Calculated properties

## free-standing Hf₀.₅Zr₀.₅O₂ slab (parent phase: antipolar orthorhombic Pbca, orientation: (201), cation layers: 8), Miller indices referred to a 10.0 × 5.2 × 5.1 Å cell, alternating Hf and Zr planes, 3 H₂O adsorbed per 75 Å² cell on each surface
PBEsol on r2SCAN+rVV10 geometries results
remark: not checked against measurements
E_form from bulk monoclinic P21/c and free molecular H₂O at 0 K: 172.3 meV per cation
polymorph energy of the bulk from which the slab was cut, measured from the monoclinic (P21/c) bulk: 40.9 meV per cation

## isolated HfO₂(010) slab of 6 cation layers cleaved from the bulk polar orthorhombic Pmn21 phase, Miller indices referred to a 3.4 × 5.1 × 3.8 Å cell, 2 H₂O adsorbed per 26 Å² surface cell on each side
LDA on r2SCAN+rVV10 geometries results
remark: not checked against measurements
E_form from bulk monoclinic P21/c and free molecular H₂O at 0 K: -2.4 meV per cation
polymorph energy of the bulk from which the slab was cut, measured from the monoclinic (P21/c) bulk: 101.0 meV per cation